r2SCAN gives an In atom (bonded to 6 O; 3.63 Å from the defect) at an O vacancy holding one H (charge -1; as H on metal; the missing O was bonded to 2 Ga and 1 Zn; nearest metals Zn at 1.7 Å, Ga at 1.7 Å, Ga at 2.9 Å, Ga at 3.5 Å and In at 3.8 Å) in InGaZnO4 in a low-density amorphous state at 4.75 g/cm³ (remark: such values missed their lab check, which had only other elements; a learned potential made the glass; metals trap two of the electrons, and in HSE06 such forms are almost never as stable as charge +1; the sign means little, as η is near 1) a quadrupole coupling C_Q of ¹¹⁵In of -227 MHz and a field-gradient asymmetry η of 0.92.